Simulation summary

r²SCAN run on HgTl2Sb [P4/nmm] finished: density = 10.38 g/cm3, E_hull (compound itself excluded from the hull) = 57 meV atom⁻¹, DOS at E_F = 0.33 per eV per atom
PBEsol with the coupling to phonons run on LiScRuGe [F-43m] finished: γ = 10.79 mJ/(mol K²)
GGA-PBEsol run on Li2BaPt3P3 [P-6m2], wavelength: 532, thickness: 10 finished: CIELAB yellow-blue coordinate b* = 10, C* value in CIELAB colour space = 11, solar absorptivity of a planar surface = 43 %, light transmittance τ_v of a layer of thickness 10 nm under daylight illumination = 34 %, bandwidth of hyperbolic dispersion = 0.00 eV, polarised reflectance contrast ΔR at 532 nm = 9 points
r²SCAN run on pyrochlore sodium antimonate finished: computed min. direct gap = 2.69 eV [lab value: NaSbO3 (ilmenite, R-3): band gap = 3.6 eV]